Calculated properties

crystal; space group; method; formation energy [eV per atom]
KLiPuBr₅; C2/c; r2SCAN+U; -1.9
Ba₃CuOs₂O₉; C2/m; r2SCAN; -2.0
HgMnTeO₆; P312; r2SCAN+U; -1.3
NaB₁₃C₂; Imma; r2SCAN; -0.2
TiPd₉Zn₂; P4/mmm; r2SCAN; -0.4
Cs₂CaAg₂(SCN)₆·2H₂O; P2₁/c; r2SCAN+rVV10; -0.5
Ca₂YMg₂; Cmmm; r2SCAN; 0.0
CsBaSbF₆; P3; r2SCAN; -3.2